Computed values

We ran HSE06-D3(BJ) on r²SCAN+rVV10 geometries on a bilayer of MoSiGeN4 (N-Ge-N-Mo-N-Si-N from the bottom) on MoSi2N4 in AbBcBbA AcCbCcA stacking (sites lettered from the bottom, anions in capitals, strained to a common lattice) (remark: not checked against measurements; sensitive to the layer spacing, which this method didn't relax) and found that its energy relative to AbBcBbA BaAcAaB stacking is 113.25 meV per unit cell.